Ni5Pd(11-20) surface in P-6m2 (7.6 Å thick film) was studied in DFT-HSE06, where its workfunction equals 4.39 eV.